Computed values

HSE06@PBE gives MgCdSn₂O₆ (R3, rhombohedral) (at 9 GPa) a calculated band gap of 3.42 eV.

DFT (r2SCAN) gives KScO₂ (R3̄m, rhombohedral) (+1.6% biaxial strain in the (0001) plane, other dimensions held) a calculated smallest direct gap of 4.544 eV.

DFT (PBE) predicts that CaBaSn2O6 (P4/mmm) (on the lattice of CaBaTi2O6) (remark: doubtful) has a hole mass (harmonic mean over directions) of 1.091 m_e.

DFT (PBE) gives ZrMo₅N₆ (C2/m, monoclinic) (+1% biaxial strain in the (010) plane) a calculated band gap of 0.00 eV.